First-principles data

* ferroelectric orthorhombic HfO2, Ti_i migration, path: the lowest for long-range travel along one line, charge +2: HSE (remark: depends on the cell's size; a change of spin could lower the barrier; the supercell may bias an open shell's anisotropy; not checked against measurements) strain derivative of the migration barrier for biaxial strain in the (001) plane (tensile positive) -22 meV/%, slope of the hopping barrier versus tensile strain for uniaxial loading along [100] -8 meV/%
* B1 MgO, B_i migration, path: the lowest for long-range travel, charge -1: HSE (remark: the supercell may bias an open shell's anisotropy; not checked against measurements) biaxial strain sensitivity of the activation energy for migration, (001) plane, tension positive, signed minimum over orientations -220 meV/%, dE_m/dε for in-plane biaxial strain, (001) plane (ε > 0 in tension, max. over orientations) 57 meV/%, min. dE_m/dε over orientations (uniaxial stress ∥ [110], tensile ε > 0) -170 meV/%, largest (most positive) strain coefficient of the migration energy among orientations, under uniaxial tension along [110] 27 meV/%
* alpha-quartz SiO2 in P3221, Pd migration by the interstitial mechanism, path: the lowest for long-range travel along one line, charge +1: GGA-PBEsol (remark: a rival form or path lies close; the supercell may bias an open shell's anisotropy; not checked against measurements) strain derivative of the migration barrier for biaxial strain in the (001) plane (tensile positive) -24 meV/%, min. dE_m/dε over orientations (uniaxial stress ∥ [100], tensile ε > 0) -27 meV/%, largest (most positive) strain coefficient of the migration energy among orientations, under uniaxial tension along [100] 5 meV/%
* rutile SnO2, Mn_i migration, path: the lowest for long-range travel along one line, charge +3: HSE (remark: the supercell may bias an open shell's anisotropy; not checked against measurements) strain derivative of the migration barrier for biaxial strain in the (001) plane (tensile positive) -52 meV/%, slope of the hopping barrier versus tensile strain for uniaxial loading along [100] -11 meV/%
* InGaZnO4 in P2/m, Fe migration by the interstitial mechanism, with its cations ordered, path: the lowest for long-range travel along one line, charge +2: r²SCAN (remark: a rival form or path lies close; the supercell may bias an open shell's anisotropy; not checked against measurements) strain derivative of the migration barrier for biaxial strain in the (001) plane (tensile positive) -16 meV/%, slope of the hopping barrier versus tensile strain for uniaxial loading along [100] -34 meV/%
* wurtzite GaN, Ni_i migration, path: the lowest for long-range travel within one plane, charge +2: r²SCAN (remark: a rival form or path lies close; the supercell may bias an open shell's anisotropy; not checked against measurements) strain derivative of the migration barrier for biaxial strain in the (001) plane (tensile positive) -65 meV/%, min. dE_m/dε over orientations (uniaxial stress ∥ [100], tensile ε > 0) -37 meV/%, largest (most positive) strain coefficient of the migration energy among orientations, under uniaxial tension along [100] 8 meV/%
* β-Si3N4, Hf_i migration, path: the lowest for long-range travel along one line, charge +2: HSE (remark: the supercell may bias an open shell's anisotropy; not checked against measurements) strain derivative of the migration barrier for biaxial strain in the (001) plane (tensile positive) -57 meV/%, min. dE_m/dε over orientations (uniaxial stress ∥ [100], tensile ε > 0) -80 meV/%, largest (most positive) strain coefficient of the migration energy among orientations, under uniaxial tension along [100] 37 meV/%
* HfSiO4 in I41/amd, Ti migration by the interstitial mechanism, path: the lowest for long-range travel along one line, charge +2: r²SCAN (remark: the supercell may bias an open shell's anisotropy; not checked against measurements) strain derivative of the migration barrier for biaxial strain in the (001) plane (tensile positive) -75 meV/%, min. dE_m/dε over orientations (uniaxial stress ∥ [100], tensile ε > 0) -41 meV/%, largest (most positive) strain coefficient of the migration energy among orientations, under uniaxial tension along [100] -30 meV/%
* 4H-SiC, Mo_i migration, path: the lowest for long-range travel within one plane, charge +1: r²SCAN (remark: a rival form or path lies close; the supercell may bias an open shell's anisotropy; not checked against measurements) strain derivative of the migration barrier for biaxial strain in the (001) plane (tensile positive) -11 meV/%, min. dE_m/dε over orientations (uniaxial stress ∥ [100], tensile ε > 0) -57 meV/%, largest (most positive) strain coefficient of the migration energy among orientations, under uniaxial tension along [100] 53 meV/%
* 2H-AlN, Mn_i migration, path: the lowest for long-range travel within one plane, charge +2: HSE (remark: the supercell may bias an open shell's anisotropy; not checked against measurements) strain derivative of the migration barrier for biaxial strain in the (001) plane (tensile positive) 92 meV/%, min. dE_m/dε over orientations (uniaxial stress ∥ [100], tensile ε > 0) 32 meV/%, largest (most positive) strain coefficient of the migration energy among orientations, under uniaxial tension along [100] 33 meV/%
* bixbyite In2O3 in Ia-3, no. 206, Mn_i migration, path: the lowest for long-range travel, charge +2: HSE (remark: the supercell may bias an open shell's anisotropy; not checked against measurements) biaxial strain sensitivity of the activation energy for migration, (001) plane, tension positive, signed minimum over orientations -118 meV/%, dE_m/dε for in-plane biaxial strain, (001) plane (ε > 0 in tension, max. over orientations) -6 meV/%, min. dE_m/dε over orientations (uniaxial stress ∥ [110], tensile ε > 0) -94 meV/%, largest (most positive) strain coefficient of the migration energy among orientations, under uniaxial tension along [110] 56 meV/%
* wurtzite ZnO in P63mc, Cr migration by the interstitial mechanism, path: the lowest for long-range travel within one plane, charge +3: r²SCAN (remark: the supercell may bias an open shell's anisotropy; not checked against measurements) strain derivative of the migration barrier for biaxial strain in the (001) plane (tensile positive) -16 meV/%, min. dE_m/dε over orientations (uniaxial stress ∥ [100], tensile ε > 0) -39 meV/%, largest (most positive) strain coefficient of the migration energy among orientations, under uniaxial tension along [100] 19 meV/%
* anatase TiO2 in I4_1/amd, no. 141, Mn_i migration, path: the lowest for long-range travel, charge +3: GGA-PBEsol (remark: the supercell may bias an open shell's anisotropy; not checked against measurements) strain derivative of the migration barrier for biaxial strain in the (001) plane (tensile positive) 49 meV/%, min. dE_m/dε over orientations (uniaxial stress ∥ [100], tensile ε > 0) -40 meV/%, largest (most positive) strain coefficient of the migration energy among orientations, under uniaxial tension along [100] 80 meV/%